First-principles data

compound  symmetry  system  functional  remark  defect formation energy [eV]
FeYGe2  R-3m  neutral Y monovacancy, 32-atom cell, from the pure elements  r2SCAN  not the ground state  3.26